First-principles data

With r2SCAN, we obtain for the recoil ejection of Cl from the surface of Cl/Ge(100) at a coverage of 4.7 nm⁻² (substrate initially bare with p(2×2) buckled dimers) (kick along the outward normal to the Cl atom, which has 1 Cl-Ge bond to the surface and is outermost, 1.28 nm² cell at 0 K) (remark: Bader's method divides the host's own bonds unreliably) a mean partial charge from Bader analysis on the germanium attached to it before momentum transfer of 0.48 e.